DFT results

ZrTi₂O₆ (Cm, #8), under 10 GPa by r2SCAN+D3(BJ) -> lowest optical-branch frequency at the BZ center (negative for an imaginary mode) 128.5 cm^-1, average ε_∞ 5.426, direction-averaged n(0) 2.329